Calculated properties

crystal  symmetry  method  result
Cu3(PF6)F6  Im-3m  r2SCAN  average QTAIM charge of Cu 1.62 e; average QTAIM charge of P 4.02 e; average QTAIM charge of F -0.74 e
Au6Ga2Ge  C2/m  r2SCAN  average Bader volume per Au atom 20.5 Å^3; average Bader volume per Ga atom 13.2 Å^3; average Bader volume per Ge atom 15.1 Å^3
AgZr4S8  F-43m  r2SCAN  electron occupation of the 4d subshell per silver atom 9.8; mean energy of the filled silver 4d states measured from the Fermi level -4.47 eV; electron occupation of the 4d subshell per zirconium atom 2.6; electron occupation of the 3p subshell per sulfur atom 4.7; mean energy of the filled sulfur 3p states measured from the Fermi level -4.00 eV
Fr2CrSe2  Ibam  r²SCAN+rVV10  valence-band separation E_v1 − E_v2 within the VBM spin channel 0.07 eV
K3ZnNi2F9  P-3m1  r²SCAN+U  valence-band separation E_v1 − E_v2 within the VBM spin channel 0.00 eV
Ru2MnSi  P4/mmm  r2SCAN  worst-axis resistivity scaling figure of merit ρ_0 × λ 20.1 ×10⁻¹⁶ Ω m²; degree of transport spin polarisation 80 %
Er2CoAl3  P6_3/mmc  r2SCAN  maximum atomic-sphere spin moment excluding 4f moments 1.23 Bohr magnetons; E(best non-AM order) − E(best AM order) -37 meV per magnetic atom
Na5CoF8  Cmmm  r²SCAN+U  net magnetization 0.29 μB per atom